First-principles data

Rb2Cu2STe (Amm2), nitrogen-for-sulfur substitution, 1 in every 6 substituted by SOGGA → total spin moment ms of the cell 0.999 Bohr magnetons, largest on-site spin moment 0.396 Bohr magnetons